Simulation summary

compound; symmetry; system; theory; result
InGa2AlS6; C2/c; -; r2SCAN meta-GGA; "ratio of bulk to shear moduli (K/G) 2.15; P-wave velocity VP 5.64 km/s; transverse acoustic velocity 3.03 km/s; average sound velocity 3.38 km/s; Debye temperature θD 368 K; amorphous limit of the lattice thermal conductivity 0.87 W m⁻¹ K⁻¹"
Rb₂Y₂SnS₆ (rubidium yttrium tin sulfide); C2/m; -; r²SCAN+rVV10; "b-axis hole effective mass 0.64 mₑ; effective mass of holes in the a direction 1.5 mₑ; hole effective mass perpendicular to the ab plane 29 mₑ"
intermetallic Ag₃Au₈Al₂; P2/m; -; r2SCAN meta-GGA; "nearest-neighbour bond length d(Au–Al) 2.58 angstrom; nearest-neighbour bond length d(Ag–Au) 2.81 angstrom"
Ag5ZnAl6; Cmmm; -; r2SCAN meta-GGA; "σ_abs/V for a small spherical nanoparticle in water at λ = 400–700 nm 14 μm²/μm³; σ_abs/V for a small spherical nanoparticle in water at λ = 700–1350 nm 1.2 μm²/μm³"
CaRuIrP₂ (calcium ruthenium iridium phosphide); P3₂21; -; r2SCAN meta-GGA; g(EF) 0.32 per eV per atom
RhSbO₄; Cmmm; -; r2SCAN meta-GGA; calculated energy gap including spin-orbit interaction 0.09 eV
VMoB₂ (vanadium molybdenum boride); Amm2; -; r2SCAN meta-GGA; "color coordinate L* 78; CIELAB a* -1; b* (CIELAB color) 8; chroma in the CIE L*a*b* colour space 8"
Pd₂HfSi (palladium hafnium silicide); Cmcm; -; HSE06 hybrid DFT; calculated E_gap 0.00 eV
TiTe (titanium telluride); Pnma; -; r2SCAN meta-GGA; g(EF) 0.54 per eV per atom
Pt₂SnSb (platinum tin antimonide); Pmma; -; r2SCAN meta-GGA; "stiffness matrix element C44 30.2 GPa; stiffness matrix element C55 43.6 GPa; stiffness matrix element C66 43.6 GPa"
Cu₂AsS₄; I4̄2m; -; r2SCAN meta-GGA; "color coordinate L* 51; CIELAB a* 14; b* (CIELAB color) -6; chroma in the CIE L*a*b* colour space 15"
Na₂U(PO₄)₂; P3̄; -; r²SCAN+U; "6d-projected electron count per U site in the occupied bands 1.3; DOS-weighted average of E − E_VBM over occupied U 6d states -5.46 eV; 5f-projected electron count per U site in the occupied bands 2.7; DOS-weighted average of E − E_VBM over occupied U 5f states -0.82 eV; 3p-projected electron count per P site in the occupied bands 1.1; DOS-weighted average of E − E_VBM over occupied P 3p states -6.31 eV"
K2Mo3O10; C2/c; -; r2SCAN meta-GGA; VB1–VB2 splitting 0.04 eV
RbNa₂PS₄; P4̄2₁c; -; r²SCAN+rVV10; volume per atom 23.5 Å3/atom
Rb2GeF6; P63mc; -; r2SCAN meta-GGA; bulk modulus 25 GPa
Sc3ZnN; Cmmm; -; r2SCAN meta-GGA; "real dielectric function ε1(633 nm) 6.8; imaginary part of the dielectric function at 633 nm 16"
PdC10N2H10I2; C2/m; -; r²SCAN+rVV10; bulk modulus 10 GPa
HfVGe (hafnium vanadium germanide); I4/mmm; -; r2SCAN meta-GGA; "Vzz at the Hf nucleus -9.95 ×10²¹ V/m²; EFG asymmetry parameter η at the Hf site 0.00; absolute value of the nuclear quadrupole coupling constant of hafnium 811 MHz; highest-frequency Hf NQR line 174 MHz; Vzz at the V nucleus -1.39 ×10²¹ V/m²; EFG asymmetry parameter η at the V site 0.45"
Zr2Mo3Si4; Pnma; -; r2SCAN meta-GGA; formation enthalpy -0.73 eV per atom
CuAl₂(P₂O₇)₂; P2₁/c; -; r2SCAN meta-GGA; electron effective mass along [100] 32 mₑ
intermetallic Mg₅AgSn₄; P4/mmm; -; r2SCAN meta-GGA; bulk resistivity times mean free path along the axis where the product is largest 14.1 ×10⁻¹⁶ Ω m²
Ba4PtZn3; Pmm2; -; r2SCAN meta-GGA; "stiffness matrix element C11 44.5 GPa; stiffness matrix element C12 19.7 GPa; stiffness matrix element C13 17.7 GPa; stiffness matrix element C22 34.6 GPa; stiffness matrix element C23 18.8 GPa; stiffness matrix element C33 21.3 GPa"
Au₂NbVS₄ (gold niobium vanadium sulfide); P6̄m2; -; r2SCAN meta-GGA; "shear modulus 48.7 GPa; Young modulus 125 GPa; Poisson's ratio σ 0.29; crystallographic density Dx 7.63 g/cm³; bulk modulus 83.2 GPa; A^U 2.2"
Ba₂ScCmO₆; Fm3̄m; -; r2SCAN meta-GGA; "imaginary part of the interband dielectric function at 3 eV 1.3; imaginary part of the interband dielectric function at 5 eV 2.1"
Ba4SrAl5Ge; P-6m2; -; r2SCAN meta-GGA; "avg. Bader vol. (Ba) 30.0 Å^3; avg. Bader vol. (Sr) 23.8 Å^3; avg. Bader vol. (Al) 27.5 Å^3; avg. Bader vol. (Ge) 55.4 Å^3"
Rb₄SnO₄ (rubidium tin oxide); P1̄; -; r2SCAN meta-GGA; "mean Bader charge on rubidium atoms 0.83 e; mean Bader charge on tin atoms 2.23 e; mean Bader charge on oxygen atoms -1.38 e"
LaCo₅Si₃ (lanthanum cobalt silicide); Cmcm; -; r2SCAN meta-GGA; g(EF) 0.40 per eV per atom
K₂RuCl₄F₂; C2/m; -; r2SCAN meta-GGA; calculated minimum vertical gap between the valence and conduction bands 0.92 eV
intermetallic Ir₅AuZn₆; Immm; recoil-free γ-ray resonance absorption by iridium-193; r2SCAN meta-GGA; site-averaged isomer shift δIS (rel. to Ir metal) -1.28 mm/s
Ba₄Y₃F₁₇ (barium yttrium fluoride); P1; -; r2SCAN meta-GGA; "DOS effective mass md* of the conduction band 1.4 mₑ; NC (300 K) 4.1e+19 per cm³; energy of the next conduction band above the lowest one 0.44 eV; hole DOS effective mass 20 mₑ; effective DOS Nv (T = 300 K) 2.2e+21 per cm³; VB1–VB2 splitting 0.08 eV"
CoPd₂S₂ (cobalt palladium sulfide); Ibam; -; r2SCAN meta-GGA; largest sphere-integrated spin magnetisation 0.67 Bohr magnetons
PbPuO5; C2/c; -; r2SCAN meta-GGA; "energy above hull (E_hull) 228 meV/atom; cohesive energy per atom 4.62 eV per atom; crystallographic density Dx 7.24 g/cm³; SOC-corrected formation energy -1.769 eV per atom"